Ga$_2$B$_2$AsPSb$_2$ (#5); hybrid DFT (HSE06); average distance between P and its 2 nearest neighbours: 2.010 Å; average distance between As and its 2 nearest neighbours: 2.148 Å